Simulation summary

monoclinic barium tin sulfide BaSn5S6 [P21], temperature: 300
functional: Boltzmann equation in r2SCAN+rVV10
⟨Γ/ω⟩ (phonon BTE, r2SCAN, 300 K): 12.05 %

perovskite RbCuF3 [I4/mcm]
functional: DFT-r2SCAN
magnetization M: 0.00 μ_B/atom

ZnHfO3 [R-3c]
functional: r2SCAN+rVV10
crystallographic density D_x: 8.28 g cm⁻³
energy relative to competing phases: 80 meV per atom
cohesive energy per atom: 6.29 eV atom⁻¹

MgAlSiP3 [C2221]
functional: DFT-r2SCAN
volume per atom: 20.7 A^3/atom

orthorhombic lanthanum nickel oxide La3NiO [Pnma]
functional: DFT-r2SCAN
volume per atom: 23.5 A^3/atom

BeSi3H6 [P-1]
functional: DFT-r2SCAN
magnetization M: 0.00 μ_B/atom

hexagonal yttrium zirconium beryllium boride Y2ZrBeB5 (11-26) surface [P-6m2]
functional: DFT-r2SCAN
γ_surf: 2.00 J/m²

cubic copper tungsten oxide Cu3WO6 [Pa-3], temperature: 300
functional: r2SCAN+U
remark: without scattering by spins
phonon thermal conductivity κ_ph in the direction where it is highest, from the Boltzmann equation with r2SCAN+U at room temperature: 1.57 W/(m·K)
r2SCAN+U BTE mean phonon thermal conductivity at room temperature neglecting phonon-isotope scattering: 1.58 W/(m·K)
κ_L along a at room temperature (BTE, r2SCAN+U): 1.57 W/(m·K)
lattice contribution to the thermal conductivity along b at room temperature (Peierls–Boltzmann equation, r2SCAN with a Hubbard U correction): 1.57 W/(m·K)
c-axis lattice thermal conductivity at room temperature from the Boltzmann transport equation with r2SCAN+U: 1.57 W/(m·K)

NaPt2Si2 [I4/mmm]
functional: DFT-r2SCAN
magnetization M: 0.00 μ_B/atom

Ba3Ir2O9 [R-3c]
functional: DFT-r2SCAN
position of the strongest infrared absorption line: 688 cm-1
I_IR of the most intense line: 2360 km/mol per formula unit
volume-normalised total infrared band strength: 40.32 km/mol per Å³
strongest IR peak intensity normalized to the sum of all IR intensities: 29 %
frequency of the highest optical mode at q = 0 neglecting LO–TO splitting: 754 cm-1

trigonal MgSi2B2 [P-3m1]
functional: r2SCAN+rVV10
crystallographic density D_x: 2.78 g cm⁻³
energy relative to competing phases: 453 meV per atom
cohesive energy per atom: 4.47 eV atom⁻¹
density of states at the Fermi level: 0.27 per eV per atom

wurtzite InN [P63mc]
functional: r2SCAN with the gap of HSE06, with independent particles
extinction coefficient κ of the film at a wavelength of 193 nm: 1.23
real part of the film's complex refractive index at 193 nm: 2.05

tetragonal Ge2SiO6 [P42/mnm]
functional: DFT-r2SCAN
volume per atom: 8.8 A^3/atom

rhombohedral (NH4)3CsGe4Br12 [R3]
functional: r2SCAN+rVV10
volume per atom: 21.3 A^3/atom

Sn16O31 [Fmm2]
functional: DFT-r2SCAN
B_0: 177 GPa

orthorhombic calcium gallium carbide CaGaC3 (001) surface [Pmmm]
functional: DFT-r2SCAN
electron work function: 2.70 eV

CoTe3 [Pnnm], (103) surface, no spin
functional: r2SCAN+rVV10
γ_surf: 0.49 J/m²

rhombohedral TlBi3Te2I6 [R-3m]
functional: r2SCAN+rVV10
formation enthalpy: -0.42 eV atom⁻¹

trigonal indium gallium nitride In5Ga2N7 [P31], temperature: 600, bands: hse06, doping: 19
functional: Boltzmann transport at a constant relaxation time (r2SCAN's bands fitted to HSE06's, with spin-orbit coupling)
n-type Seebeck coefficient S (10¹⁹ cm⁻³, 600 K, CRTA): -122 μV/K
m*_cond (10¹⁹ electrons/cm³, 600 K): 0.13 m0
electron Fermi-surface complexity factor (carrier density 10¹⁹ cm⁻³, T = 600 K): 0.8
peak thermoelectric power factor (PF) for electrons at 600 K with a constant relaxation time of 10 fs: 3.3 μW/(cm K²)
best-axis power factor S²σ at optimal electron doping at 600 K for a relaxation time of 10 fs: 3.3 μW/(cm K²)
n-type power factor anisotropy at 600 K (best-axis peak over worst-axis value at the same doping): 1.0

triclinic magnesium cadmium telluride MgCd7Te16 [P-1]
functional: r2SCAN+rVV10
magnetization M: 0.00 μ_B/atom

Sc4Ru3Al [Im-3m]
functional: Meep, on r2SCAN
WGP ER (λ = 365 nm): 36.6 dB
wire-grid transmission for the passed polarisation at 365 nm: 64 %

AlSiSe [R-3m], gap: G0W0
functional: MPB, on r2SCAN+D4 with the gap of G₀W₀@r2SCAN
lower wavelength bound of a waveguide's anomalous-dispersion regime: 679 nm

orthorhombic KNa2PO4 [Pna21]
functional: DFT-r2SCAN
magnetization M: 0.00 μ_B/atom

monoclinic Cs2Rb2Ag2In5GaTe12 [C2/c]
functional: DFT-r2SCAN
volume per atom: 39.6 A^3/atom

Gd2S3-type Y2O3
functional: DFT-r2SCAN
B_0: 156 GPa
measured: Y2O3 (Ia-3): bulk modulus 145 GPa

cubic intermetallic Sc3Co4Ag [Im-3m]
functional: DFT-r2SCAN
B_0: 102 GPa

tetragonal VSbO4 [I41/a]
functional: DFT-r2SCAN
volume per atom: 12.0 A^3/atom

hexagonal intermetallic ZrPd2Be3 [P6/mmm]
functional: r2SCAN with the coupling to phonons
γ (r2SCAN): 23.47 mJ/(mol K²)

trigonal GeRe2O6 [P-31m]
functional: DFT-r2SCAN
formation enthalpy: -1.66 eV atom⁻¹

trigonal lead bismuth telluride Pb3BiTe2 [P-3m1]
functional: r2SCAN+rVV10
crystallographic density D_x: 8.90 g cm⁻³
energy relative to competing phases: 93 meV per atom
cohesive energy per atom: 3.04 eV atom⁻¹
density of states at the Fermi level: 0.74 per eV per atom

rhombohedral Be4PoTe3 [R3m]
functional: r2SCAN+rVV10
magnetization M: 0.00 μ_B/atom

monoclinic cesium indium antimonide CsInSb4 [C2]
functional: r2SCAN+rVV10
volume per atom: 40.2 A^3/atom